- cubic ZrO₂(111) on a CdAs₂(100) substrate: r²SCAN+rVV10 work of separation 0.44 J/m², shortest distance across 2.34 Å, interface dipole -0.63 eV
- GeS(100) on a Ba₂ZnAs₂(010) substrate: r²SCAN+rVV10 work of separation 0.63 J/m², shortest distance across 2.61 Å, interface dipole 1.40 eV